compound	space group	system	functional	result
MnFe6Co	R-3m	(01-18) surface	r²SCAN	specific surface energy 2.4 J/m^2
tetragonal MnZr4N5	I4/m, #87	-	r²SCAN	bulk modulus B_0 244 GPa
orthorhombic LuCoGa	Pnma, #62	-	r²SCAN	E_form -0.5 eV per atom
tetragonal Sc5GaS4	I4/m, #87	(001)-oriented surface	r²SCAN	specific surface energy 0.7 J/m^2
ZnAl2SiN4	Cm	-	r²SCAN	r2SCAN high-frequency relative permittivity 4.53
monoclinic Nb2O5	C2/c, #15	(111)-oriented surface, on: cation	r²SCAN	E_ad of NH3 on a metal(loid) cation -1.57 eV
orthorhombic LaAl2As3	Cmc2_1, #36	-	r²SCAN	net magnetic moment μ 0.0 μB per atom
monoclinic NaYMgWO6	P2_1, #4	-	r2SCAN+U	E_form -2.9 eV per atom
triclinic Ag5AlTe4	P1, #1	-	r2SCAN+rVV10	bulk modulus B_0 38 GPa
rhombohedral La6GeTe7	R3, #146	-	r2SCAN+rVV10	density ρ 6.73 g/cm3; formation energy with respect to competing phases -7 meV atom⁻¹; cohesive energy (E_coh) 5.14 eV per atom
tetragonal MgAlHf2N4	P4/mmm, #123	-	r²SCAN	E_form -1.5 eV per atom
tetragonal CaMgCl4	I4_1/a, #88	-	HSE	calculated smallest direct band-gap energy E_g,dir 6.73 eV
tetragonal KMgMnAs2	I-4m2, #119	-	r²SCAN	E_form -0.6 eV per atom
LaCuZn4	P-6m2	(10-10) surface	r²SCAN	ΔE_ads of undissociated N2 at the r²SCAN level -0.73 eV
tetragonal Li2PbSiO4	I-42m, #121	-	r²SCAN	V/N 11 A^3/atom
monoclinic Ti4C3Bi	P2_1/m, #11	-	r²SCAN	E_form -0.8 eV per atom
rhombohedral LaZrN2	R-3m, #166	-	r2SCAN+rVV10	density ρ 7.38 g/cm3; formation energy with respect to competing phases -26 meV atom⁻¹; cohesive energy (E_coh) 6.79 eV per atom; density of states at the Fermi energy 0.27 per eV per atom
tetragonal Sc2HfN3	I4/mmm, #139	-	LAK	E_form -2.0 eV per atom
triclinic Cu31S16	P1, #1	-	r²SCAN	net magnetic moment μ 0.0 μB per atom
Pt6CuTe	Fm-3m	-	r2SCAN+rVV10	E_form 0.0 eV per atom
cubic SnTaO3	Fd-3m, #227	-	r²SCAN	modulus of elasticity in shear 73 GPa; Young's modulus 188 GPa
trigonal BiAlTeO6	P-31c, #163	-	HSEsol	V/N 12 A^3/atom
Th2O2S	P-3m1	(10-13) surface	GGA-PBEsol	specific surface energy 1.0 J/m^2
orthorhombic RbCdCl3	Pnma, #62	carriers: electrons	a model fitted to full electron-phonon transport (PBEsol, on bands fitted to HSE06's)	optimal orientation-averaged n-type S²σ from a model fitted to full e-ph matrix elements 1.4 μW/(cm K²)